DFT results

When C(i)^{0} in Si6CGe5 (No. 156) (36-site supercell) is calculated with DFT (PBE), the electronic DOS in a window of about ±0.4 eV centered on the Fermi energy is 0.124 states/eV per atom.
When Cd(Hg) (1-fold site) in ordered HgGaSe1.5Te0.5 (No. 156) (12.5% Cd-doped) is calculated with PBE+D3, the electronic DOS in a window of about ±0.4 eV centered on the Fermi energy is 0.432 states/eV per atom.
We ran PBE+D3(BJ) on V(Cu)^{0} in CuC2N2S2 (No. 2) (28-site supercell) and found that its electronic DOS in a window of about ±0.4 eV centered on the Fermi energy is 0.350 states/eV per atom.
We ran DFT (PBE) on Se substituting for P in Cs2TiPS (P2/m) (1 in 5) and found that its electronic DOS in a window of about ±0.4 eV centered on the Fermi energy is 0.684 states/eV per atom and its largest atomic spin magnetic moment is 1.111 μ_B.
When NbMo2 (P-3m1) is calculated with DFT-LDA, the electronic DOS in a window of about ±0.4 eV centered on the Fermi energy is 0.568 states/eV per atom.
When V(Ir)^{0} in IrRhO4 (No. 65) (24-site supercell) is calculated with DFT (PBE), the electronic DOS in a window of about ±0.4 eV centered on the Fermi energy is 0.667 states/eV per atom.
We ran DFT (r2SCAN) on As(S) in Cd3S2Se (No. 139) (25% As-doped) and found that its electronic DOS in a window of about ±0.4 eV centered on the Fermi energy is 0.292 states/eV per atom.
We ran GFN1-xTB (tight binding) on P(Si) (next to 1 C) in Si4CGe3 (No. 160) (1 in every 16 substituted) and found that its electronic DOS in a window of about ±0.4 eV centered on the Fermi energy is 0.175 states/eV per atom.
We ran DFT-LDA on Nb(Ti) in TiHf2C3 (No. 164) (1 in every 4 substituted) and found that its electronic DOS in a window of about ±0.4 eV centered on the Fermi energy is 0.185 states/eV per atom.
When Mg(V) in a sheet of VCl3 (12.5% Mg-doped) is calculated with DFT (PBEsol) (remark: doubtful), the electronic DOS in a window of about ±0.4 eV centered on the Fermi energy is 0.713 states/eV per atom and the spin polarisation near the Fermi level is 100 %.
When Co9S8 (No. 139) is calculated with DFT (PBE), the electronic DOS in a window of about ±0.4 eV centered on the Fermi energy is 0.454 states/eV per atom.
When LaSb2As3 (No. 38) (+1.5% biaxial strain in the (10-10) plane, indexed on the ordered cell) is calculated with DFT (PBE), the electronic DOS in a window of about ±0.4 eV centered on the Fermi energy is 0.395 states/eV per atom.
We ran DFT (PBEsol) on Y(La) in AuLaSb2 (No. 129) (25% Y-doped) and found that its electronic DOS in a window of about ±0.4 eV centered on the Fermi energy is 0.288 states/eV per atom.
When Fe (No. 139) is calculated with DFT (PBE), the electronic DOS in a window of about ±0.4 eV centered on the Fermi energy is 1.276 states/eV per atom and the largest atomic spin magnetic moment is 1.585 μ_B. Experimentally, Fe (fcc, Fm-3m) has an ordered moment of 0.7 μB (for Fe, metastable fcc phase).
We ran DFT (PBEsol) on Ca6BiSiN2 (Fm-3m) and found that its electronic DOS in a window of about ±0.4 eV centered on the Fermi energy is 0.523 states/eV per atom.
When a neutral H interstitial in AlB2-type TiB2 (P6/mmm) (24-atom cell) is calculated with DFT (r2SCAN), the electronic DOS in a window of about ±0.4 eV centered on the Fermi energy is 0.161 states/eV per atom.
We ran DFT (PBEsol) on VNbTaN3 (No. 156) and found that its electronic DOS in a window of about ±0.4 eV centered on the Fermi energy is 0.148 states/eV per atom.
We ran DFT-LDA on Ni2CoS4 (No. 141) and found that its electronic DOS in a window of about ±0.4 eV centered on the Fermi energy is 0.515 states/eV per atom.
We ran revTPSS on S(Ta)^{0} in MoTaS3Se (No. 156) (24-site supercell) and found that its electronic DOS in a window of about ±0.4 eV centered on the Fermi energy is 0.152 states/eV per atom.
When Fe5B2Si (No. 140) is calculated with SCAN, the electronic DOS in a window of about ±0.4 eV centered on the Fermi energy is 0.578 states/eV per atom, the spin polarisation near the Fermi level is -38.83 % and the largest atomic spin magnetic moment is 2.370 μ_B.
When a neutral H vacancy in fluorite-type LuH2 (Fm-3m) (24-atom cell) is calculated with DFT-LDA, the electronic DOS in a window of about ±0.4 eV centered on the Fermi energy is 0.238 states/eV per atom.
When Pt substituting for Fe (next to 4 Co, 6 Fe and 4 Ni) in Fe3Co2Ni (P4/mmm) (16.7% Pt) is calculated with WC, the electronic DOS in a window of about ±0.4 eV centered on the Fermi energy is 0.942 states/eV per atom, the spin polarisation near the Fermi level is -51.64 %, the total spin moment ms of the cell is 21.8 μ_B and the largest atomic spin magnetic moment is 2.903 μ_B.
We ran PW91 on Zn substituting for Al in beta-LiAl (Fd-3m) (3.12% Zn) (remark: doubtful) and found that its electronic DOS in a window of about ±0.4 eV centered on the Fermi energy is 0.133 states/eV per atom.
We ran DFT (PBEsol) on a freestanding sheet of Sn2HfSTe5 and found that its electronic DOS in a window of about ±0.4 eV centered on the Fermi energy is 0.325 states/eV per atom.
We ran DFT (PBEsol) on CoAgAs4 (P21/c) and found that its electronic DOS in a window of about ±0.4 eV centered on the Fermi energy is 0.473 states/eV per atom.
When V(Re)^{0} in ReWO6 (No. 123) (32-site supercell) is calculated with PW91 (remark: doubtful), the electronic DOS in a window of about ±0.4 eV centered on the Fermi energy is 0.441 states/eV per atom.
We ran DFT (PBE) on GaMo2C MAX phase (No. 194) and found that its electronic DOS in a window of about ±0.4 eV centered on the Fermi energy is 0.570 states/eV per atom.
We ran DFT-LDA on W2MoTa2HfC6 (No. 6) and found that its electronic DOS in a window of about ±0.4 eV centered on the Fermi energy is 0.381 states/eV per atom.
When ordered Ta1.5Nb0.5ZrSn (No. 6) is calculated with DFT (PBEsol), the electronic DOS in a window of about ±0.4 eV centered on the Fermi energy is 1.173 states/eV per atom and the mixing energy relative to Ta3Nb3Sn2 and Ta3Zr3Sn2 in the Pmm2 structure is 14.44 meV atom⁻¹.
When Ta3NbSe8 (P-6m2) is calculated with PBE+D3(BJ), the electronic DOS in a window of about ±0.4 eV centered on the Fermi energy is 0.547 states/eV per atom.
When TaWS2Se2 (P3m1) is calculated with DFT-LDA (remark: doubtful: the average over energy may be far from the value at the Fermi level itself, and can even change the other way), the electronic DOS in a window of about ±0.4 eV centered on the Fermi energy is 0.355 states/eV per atom.
We ran SCAN on Ti6CN5 (No. 10) and found that its electronic DOS in a window of about ±0.4 eV centered on the Fermi energy is 0.368 states/eV per atom.